Calculated properties

| formula | system | theory | remark | result |
|---|---|---|---|---|
| the aqueous cleavage of the B-O bond of B(OH)2-OB(OH)2 (a cluster model of B2O3) by H3PO4 | 3 further explicit waters, etchant at 1 mol/L, associative path | ωB97M-V/SMD//B3LYP-D4 | this method missed its lab check | ΔG for forming the first intermediate, an adduct, from the separate reactants at 25 °C 34.1 kJ/mol |
| aqueous-phase scission of the indium–phosphorus bond in In(OH)₂(H₂O)-PH₂ (a molecular model for InP) by HBr | route starting with metal binding of the new group, in 1 M pre-associated etchant with 3 extra explicit solvent waters | ωB97M-V/C-PCM//B3LYP-D4 | this method missed its lab check; includes the metal's uptake of water; the metal may hold too few waters | G_rel of the 1st intermediate (intact bond, new metal-bound group other than H2O, T = 25 °C, referenced to separated reactants) -93.3 kJ/mol; G(TS2, 3 H transfers) − G(separated reactants) at 25 °C 9.7 kJ/mol; ΔG(separated reactants → Int2) at 25 °C, with the bond still intact and a new ligand other than water on the metal -51.9 kJ/mol |
| aqueous Sn(OH)₃-OSn(OH)₃ + HF₂⁻ reaction (Sn–O cleavage, SnO₂ cluster model) | no additional explicit H2O molecules, 1 mol/L etchant, path in which the incoming group first binds to the metal | PBE0-D3(BJ)/SMD//B3LYP-D4 | this method missed its lab check; includes the metal's uptake of water; the metal may hold too few waters; with so few waters the separated reactants lie too high, so the etchant seems too reactive; forms with a further bridge, which can be much lower, were left out | G_rel of the 1st intermediate (intact bond, new metal-bound group other than H2O, T = 25 °C, referenced to separated reactants) -52.8 kJ/mol; relative free energy of TS2 at 25 °C (Sn-F bond formation, separated reactants taken as zero) -16.7 kJ/mol; ΔG(separated reactants → Int2) at 25 °C, with the bond still intact and a new ligand other than water on the metal -78.1 kJ/mol; ΔG(separated reactants → H-transfer TS3) at 25 °C -33.5 kJ/mol |